First-principles data

K2SnSe3 (P-1, No. 2), -0.5% isotropic strain within the (001) plane by GGA-PBEsol → lowest Γ-point phonon frequency excluding acoustic modes (imaginary reported as negative) 35.49 cm^-1, average electronic part of the relative permittivity 4.862, mean long-wavelength refractive index 2.205
CaY2InN (P4/mmm, No. 123) by r²SCAN → length of lattice vector a 4.828 Å, c 4.845 Å, mass per unit volume 5.098 g cm⁻³, mean nearest-neighbor separation 2.616 Å
VOBr (Pmmn) by optB88-vdW → average DOS within approximately ±0.4 eV of the Fermi level 0.767 states/eV per atom, spin polarization ratio near the Fermi energy 99.96 %, highest spin moment of any atom 1.867 μ_B
SrMg2Ti2O7 (Imm2, No. 44) by RS-DDH → computed Eg 4.3 eV
ordered Ge0.5Si0.5O2 (P2_1/c, No. 14) by GGA-PBEsol → atomic volume 9 Å^3/atom
Pb2SnZnSe4 (Pm), on the lattice of Pb2SnZnS4 by HSE06 → computed Eg 1.1 eV
YSc3S4 (Pm-3m, No. 221) by PET-OMAD-S (machine-learned potential) → formation enthalpy -2.0 eV atom⁻¹
CuSnBi (P6_3mc, No. 186) by HISS (remark: without LO-TO splitting) → highest-frequency Γ mode without LO–TO splitting 166 cm^-1